{"compound": "BiSe", "space_group": "P63/mmc", "measured": "BiSe (P-3m1): formation enthalpy = -44 kJ/mol (298.15 K, solution calorimetry)", "method": "PBE+rVV10L", "formation energy per atom [eV/atom]": -0.2}
{"compound": "ordered InP0.4Sb0.6", "space_group": "R3m", "method": "DFT-PBE", "formation energy per atom [eV/atom]": -0.1}